Simulation summary

Within DFT-PBEsol, Ba₂Sn₃PbTe₆ (#8) is found to have a formation energy from the elements of -0.8 eV/atom.
Within MACE-MPA-0 (machine-learned potential), Sc₂CrC₂ (#12) is found to have a formation energy from the elements of -0.4 eV/atom.
GaAlNAs (#31) was studied in DFT-r2SCAN (remark: doubtful: it includes the strain energy of another functional's geometry), where its formation energy from the elements equals -0.7 eV/atom.
Within SCAN, CuCdHgAlSe₄ (#82) is found to have a formation energy from the elements of -0.6 eV/atom.
Au₅Ag₂ (#15) was studied in SG4 (remark: doubtful: it includes the strain energy of another functional's geometry), where its formation energy from the elements equals 0.0 eV/atom.
Within DFT-PBEsol, SrRuO₃ (#166) is found to have a formation energy from the elements of -1.9 eV/atom.
MgYCu₄ (#216) was studied in r2SCAN-L, where its formation energy from the elements equals -0.2 eV/atom.
Within PET-OMat-S (machine-learned potential), Mo₃W₃Si₂ (#155) is found to have a formation energy from the elements of -0.2 eV/atom.
Within DFT-r2SCAN, La2PTe (R3m) is found to have a formation energy from the elements of -1.9 eV/atom.
HfTi₄C₅ (#87) was studied in MACE-MPA-0 (machine-learned potential), where its formation energy from the elements equals -0.9 eV/atom.
MgCd3Hf4Bi4 (Amm2) was studied in DFT-PBEsol, where its formation energy from the elements equals -0.2 eV/atom.
Mn2Fe2Pd3 (Imm2) was studied in MACE-MPA-0 (machine-learned potential), where its formation energy from the elements equals 0.0 eV/atom.
Within rev-vdW-DF2, a 2D slab of LaOAt (#129) (1-layer-thick film) is found to have a formation energy from the elements of -2.9 eV/atom.
Eu₂Ca₄Sn₅Pb₃ (#5) was studied in MACE-MPA-0 (machine-learned potential), where its formation energy from the elements equals -0.5 eV/atom.
Ag₂SiSe₃ (#14) was studied in DFT-HSE06, where its formation energy from the elements equals -0.4 eV/atom.
Within DFT-PBEsol, Pd₄AuSn (#12) is found to have a formation energy from the elements of -0.4 eV/atom.